Simulation summary

| Compound | Symmetry | System | Method | Remark | Result |
|---|---|---|---|---|---|
| vacancy-compensated Hf-doped rocksalt Al₀.₇₅Sc₀.₂₅N (Hf on 12.5% and vacancies on 4.17% of all cation sites) | - | fully relaxed, single Al₂₈Sc₁₂Hf₆N₄₈ SQS | DFT-LDA | the same calculation in HSE06 missed its lab check | calculated electronic band gap (counting any defect levels) 0.48 eV |
| aqueous cleavage of the Sn-O bond of Sn(OH)3-OIn(OH)2(H2O) (a cluster model of an oxide of In, Ga, Zn or Sn, such as IGZO or ITO) by HF2⁻ | - | 3 additional explicit water molecules, 1 M etchant, pathway in which the metal first binds the incoming group | r²SCAN-D4/SMD//B3LYP-D4 | this method missed its lab check; includes the metal's uptake of water; the metal may hold too few waters; forms with a further bridge, which can be much lower, were left out | G(product complex) − G(separated reactants) at 25 °C -113.4 kJ mol⁻¹ |
| hexagonal pentatitanium trisilicide (Ti₅Si₃) | P6₃/mcm | point defect C_Si | LAK + defect scattering theory | not checked against measurements; only the initial slope, as a whole at.% may add far less | direction-averaged residual resistivity per atomic percent in the dilute limit 19.1 μΩ cm per at.% |
| hydrogen-covered Si(001) with a (2×1) reconstruction | - | reaction GeCl2(g) + H* → GeHCl2* (insertion in a surface bond) at a surface Ge atom next to Ge, 2.36 nm² surface cell | r²SCAN+rVV10 | - | change in zero-point energy from the adsorbed initial state to the transition state -0.02 eV; zero-point vibrational energy (ZPVE) correction to the transition state energy with respect to the isolated reactants -0.01 eV; ΔE_ZPE for reactant adsorption before reaction 0.01 eV; zero-point correction to the reaction energy (from the separated reactants to the product) 0.05 eV |
| gas-phase reaction ZrF4 → ZrF3 + F | - | - | r²SCAN+rVV10//PBE0-D3(BJ) | not checked against measurements | ΔH_rxn at 298 K 653.9 kJ mol⁻¹ |
| amorphous InGaZnO4 | - | In atom (bonded to 6 O; 2.59 Å from the defect) at interstitial H (charge +1; as a hydroxyl; nearest metals Ga at 2.3 Å, In at 2.6 Å, Ga at 2.6 Å, Zn at 2.7 Å and Ga at 2.9 Å) | r2SCAN meta-GGA | not checked against measurements; a learned potential made the glass; without the cell's charged background, about 0.2 eV higher per unit of positive charge; with the core hole its sign may differ | In 1s binding energy shift in the initial-state approximation, relative to the In mean in the pristine film 0.24 eV; initial-state indium 1s core-electron binding energy minus that of the same atom without the defect 0.26 eV |
| amorphous Al₂O₃ with 7.2 × 10¹⁴ F atoms/cm² | - | band of the antisymmetric Al-F stretch of F bonded to two Al (mixed with the motion of the slab's own bonds; one mode per cell), 1.1 nm² supercell | rev-vdW-DF2 | not checked against measurements; one small patch, and a learned potential made the glass; less sure, as it couples to atoms that were held | out-of-plane IR intensity per cell 1.6 km/mol |
| interstitial Zn solute atom in hydrogenated amorphous silicon carbonitride SiCN:H (21% H) | - | charge state +2, EF at midgap, averaged over the lowest-energy site of each cell | HSE06 on r²SCAN geometries | not checked against measurements; the glass is a bond-switching model; the guest binds to a flaw of the glass in some cells; the glass settled further in some cells | solution energy referenced to the isolated Zn atom 0.36 eV |
| gas-phase dissociation W(OMe)3 → W(OMe)2 + OCH3 | - | - | ωB97M-V//ωB97X-D3(BJ) | not checked against measurements; a ground state's spin is unsure | BDE at 0 K 3.47 eV |
| C₂H₂* → 2 CH* step on a slab of RuSi(110) (CsCl prototype) terminated by Ru/Si | - | - | rev-vdW-DF2 | - | TS bond distance of the cleaving C–C bond 1.99 Å; ν_imag of the transition state (magnitude, slab frozen) 550 cm^-1; net Bader charge of the adsorbate at the transition state -1.87 e; change in forward activation energy on including zero-point energy -0.08 eV |
| amorphous In-Ga-O with In:Ga = 3:1 | - | O atom (neighbours In at 2.11 Å (which has 6 O), In at 2.16 Å (6 O), In at 2.30 Å (5 O), In at 2.64 Å (6 O); 2.58 Å from the defect) at interstitial H (charge -1; as H on metal; nearest metals In at 1.8 Å, In at 2.2 Å, In at 2.5 Å, In at 3.0 Å and In at 3.1 Å) | LAK on r²SCAN geometries | such values missed their lab check; a learned potential made the glass; usually not the lowest form at this charge | ¹⁷O quadrupole coupling constant (C_Q) -2.16 MHz; η (EFG) 0.54 |
| Mo(110) with adsorbed cyclo-C(CH₂CH₃)CH₂CH₂CH₂CH₂CH | - | - | RPBE//rev-vdW-DF2 | the same calculation in rev-vdW-DF2 missed its lab check | energy of adsorption (negative = exothermic) 0.23 eV; ΔEf [CH₄(g)/H₂(g) reference] 7.73 eV |
| the gas-phase reaction HfCl4 + SiH3OSiOSiH3 → Hf(SiCl(OSiH3)2)Cl3 | - | second reactant: a molecular model of a twofold Si, which is a silylene; surface modeled: silica | ωB97X-D3(BJ) | - | Hirshfeld partial charge on Hf in the reaction product 0.60 e; Hirshfeld partial charge on Si at the reaction center of the product 0.33 e |
| the bcc Mo(110) / 1 atomic plane of hcp Ru(0001) / bcc Mo(110) junction | - | listed from the bottom up, matched at 14:15:14 surface cells, strained by up to 1.8%, each crystal's close-packed rows turned from the last one's by 11° then 11° | PBEsol + Landauer transport | the same calculation in r2SCAN missed its lab check on sharp joins of pure metals; an idealized interface; a layer is distorted or partly rebuilt | specific resistance (resistance × area) 0.730 fΩ m²; electron reflection coefficient R (mean) 46.9 %; Landauer conductance per unit area 0.6430 ×10¹⁵ S/m² |
| 4H-SiC | P63mc | P on C's site next to a vacancy of Si, on the hexagonal site of Si and the quasi-cubic site of C, net spin 0 μB at charge -1 and 1 μB at charge -2, in a metastable form at charge -2 | HISS | the same atoms are lower as another defect; a lower electronic state was found; such values missed their lab check | vertical transition energy for radiative electron capture, initial charge state -1 0.16 eV; vertical optical ionization energy, electron to the conduction band, initial charge state -2 2.06 eV; vertical transition energy for radiative hole capture, initial charge state -2 1.62 eV; vertical photoionization energy for hole emission from charge state -1 3.52 eV |
| loss of Cl⁻ from MoO₂Cl₂ on gas-phase electron attachment to leave neutral MoO₂Cl | - | - | CCSD(T)//ωB97X-D3(BJ) | not checked against measurements; some of this molecule's thresholds have a large triples correction | thermochemical onset at 0 K 0.67 eV |
| monoclinic HfO2 | P21/c | vacancy of Hf, net spin 0 μB at charge -2 and 1 μB at charge -3, in a metastable form at charge -3 | DD-r²SCAN | one charge is never the lowest (negative U) | mass-weighted atomic displacement between the relaxed -2 and -3 charge states 7.55 amu^½ Å; maximum atomic displacement between charge states -2 and -3 1.13 Å |
| a parallel bilayer of BN in Ab Bc stacking | - | at +1% biaxial strain, sites lettered from the bottom, anions in capitals | r²SCAN+rVV10 | not checked against measurements | interlayer distance between facing atomic planes 3.293 Å; electrostatic potential difference (vacuum above minus vacuum below) 121.0 mV; in-plane rigid-layer mode frequency 36.7 cm^-1; ω_LBM (rigid layers) 87.5 cm^-1; average electrostatic potential at the top-layer atoms relative to the bottom-layer atoms 118.1 mV; areal density of electrons transferred from the bottom to the top layer -3.14 ×10¹² cm⁻² |
| germanium (Ge) | - | point defect Fᵢ, at the measured lattice, charge +1, atom: F with 2 Ge at 1.90 Å, part of the defect | r²SCAN ΔSCF | such values missed their lab check, which had only other elements; one k-point can split like atoms by about 0.3 eV | ΔEB(F 1s) relative to F_i (q = -1) 3.86 eV; initial-state F 1s binding-energy shift with respect to the F interstitial with charge -1 3.41 eV; final-state screening term in ΔEB(F 1s) relative to F_i(q = -1) 0.45 eV |
| EtSH adsorbed on GaN(0001), with OH on three in four of the top Ga atoms and H2O on the rest | - | 0.95 intact molecules per nm² | ωB97M-V//r²SCAN+rVV10 | not checked against measurements; the slab has an unscreened polarization field; the surface is metastable, as it has a lower form | adsorption energy, defined as E(adsorbate/surface) − E(surface) − E(free adsorbate) -0.47 eV |
| gaseous SnCl3(OAc) | - | name: (acetato)trichlorotin | binary-encounter-Bethe (BEB) theory on Hartree-Fock orbitals with an ωB97M-V threshold | not checked against measurements | ⟨σ_ion v⟩ for Maxwellian electrons at kT_e = 2 eV 2.1e-16 m³/s; ⟨σ_ion v⟩ for Maxwellian electrons at kT_e = 3 eV 2.3e-15 m³/s; ⟨σ_ion v⟩ for Maxwellian electrons at kT_e = 5 eV 1.9e-14 m³/s; ⟨σ_ion v⟩ for Maxwellian electrons at kT_e = 10 eV 1.1e-13 m³/s |
| gaseous IrF(NH2)⁺ | - | cation of: amidofluoroiridium | ωB97M-V//ωB97X-D3(BJ) | - | spin multiplicity of the ground state 3 |
| NEt3 adsorbed on amorphous Si2N2O with 1.7 NH2, 3.4 OH and 3.4 NH per nm² | - | 0.85 intact molecules per nm² | r²SCAN+rVV10 | one small patch, and a learned potential made the glass; the surface is metastable, as it has a lower form | deformation energy of the surface 0.24 eV; ΔE_def of the adsorbate 0.04 eV; interaction energy of the deformed adsorbate and surface -1.14 eV; E_ads,nl (nonlocal dispersion part of the adsorption energy) -0.44 eV |
| aqueous conversion of [Bi(NH3)(OH)(H2O)5]²⁺ (distorted pentagonal bipyramidal, singlet) to [Bi(NH3)(OH)(H2O)4]²⁺ (pentagonal pyramidal, singlet) | - | equation balanced using liquid H2O | LC-ωPBE-D3(BJ)/SMD//B3LYP-D4 with no outer waters | not checked against measurements | Gibbs energy change under standard-state conditions at 25 °C -9.0 kJ mol⁻¹ |
| alpha-germanium telluride | R3m | point defect Siᵢ | DD-RSH-CAM | a lower state may be missing; spin-orbit coupling matters here, and is left out; may be too deep; a charge may not be stable; this method missed its lab check | transition level ε(-/2-) measured from the VBM 0.41 eV; transition level ε(-/2-) measured down from the CBM 0.13 eV |
| Sc-doped monoclinic ZrO₂ (P21/c) with Sc on 6.25% of cation sites and charge-compensating vacancies on 1.56% of O sites | - | epitaxially strained to the (001) plane of the polar phase at +1% biaxial strain, in its own lowest-energy orientation, single Zr₃₀Sc₂O₆₃ SQS | r²SCAN+rVV10 | - | beta angle of the monoclinic unit cell 99.0 degrees; V per cation 35.17 Å^3; average in-plane stress (positive = tensile, negative = compressive) 3.0 GPa |
| a-InGaZnO (In:Ga:Zn = 2:2:1) | - | Zn atom (bonded to 4 O; 3.03 Å from the defect) at interstitial H (charge -1; as a hydroxyl; nearest metals In at 2.5 Å, Zn at 2.5 Å, In at 2.9 Å, Zn at 3.0 Å and In at 3.2 Å) | r2SCAN meta-GGA | such values missed their lab check; a learned potential made the glass; metals trap two of the electrons, and in HSE06 such forms are almost never as stable as charge +1; includes a lasting rearrangement of the glass | ⁶⁷Zn quadrupole coupling C_Q (eQV_zz/h) 10.7 MHz; η (EFG) 0.28 |
| bare W(110) surface | - | C atom (bonded to 3 H and Si; one of 2 alike) of intact adsorbed SiMe2(NMe2)2, 0.88 nm⁻² coverage | r²SCAN on r²SCAN+rVV10 geometries | at best metastable, as a reacted form is lower | net Bader charge of the carbon atom in the ground state -0.76 e; QTAIM charge of C in the presence of the core hole, including the hole's charge -1.45 e; ΔN_Bader of the adsorbate (core-hole state minus ground state, overestimates charge transfer) 0.48 |
| cuprite cuprous oxide | - | v_O–v_O complex, in the q = 0 charge state | r2SCAN meta-GGA | such values missed their lab check, which had only other elements | Cu 2p binding-energy shift from the defect-free crystal in the initial-state approximation (average of 6 atoms 1.9 Å from the defect center) 0.04 eV; Cu 2p binding-energy shift from the defect-free crystal in the initial-state approximation (average of 2 atoms 3.3 Å from the defect center) -0.11 eV; Cu 2p binding-energy shift from the defect-free crystal in the initial-state approximation (average of 6 atoms 3.5 Å from the defect center) 0.09 eV |
| Si(100)-(2×1), with one H on each dimer atom | - | reaction Mo(PhEt)2 → Mo(PhEt)* + PhEt (with further changes of bonds; Mo(PhEt)2 = bis(ethylbenzene)molybdenum), 1.18 nm² cell, gas at 10 Pa | transition-state theory on optB88-vdW//r²SCAN+rVV10 | r2SCAN+rVV10 missed its lab check on sticking probabilities; a lower path may exist; a structure isn't fully relaxed; an electron probably moves on adsorption; crowded by its periodic images; from a constrained structure, not a true saddle; other bonds change too; with estimated vibrations | base-10 logarithm of the per-site net rate in s⁻¹ at 150 °C, assuming no competing reactions -12.6; base-10 logarithm of the per-site net rate in s⁻¹ at 250 °C, assuming no competing reactions -10.5; base-10 logarithm of the per-site net rate in s⁻¹ at 350 °C, assuming no competing reactions -9.0; base-10 logarithm of the per-site net rate in s⁻¹ at 450 °C, assuming no competing reactions -8.0 |
| orthorhombic nickel monosilicide (NiSi) | Pnma | randomly distributed C interstitials, defect-to-lattice-site ratio 12.0:100, DFT site search used to set the initial position | r²SCAN on PBEsol geometries | the interstitials may not be on their most stable site; a cell changed shape, which a film might not allow; not fully relaxed | DOS at EF 0.31 states/(eV atom) |
| 2H-molybdenum ditelluride | - | point defect P_Mo, Δμi = 0 for all elements, relative to the elemental phases | HSE06 hybrid DFT | a hybrid suits this metal reservoir poorly; not checked against measurements | midgap formation energy 3.17 eV; most stable charge state with the Fermi level at midgap 0.00 e; defect formation energy of the +1 charge state for EF at the valence band edge 2.99 eV; defect formation energy of the 0 charge state for EF at the valence band edge 3.17 eV; defect formation energy of the -1 charge state for EF at the valence band edge 3.81 eV; defect formation energy of the -2 charge state for EF at the valence band edge 5.00 eV |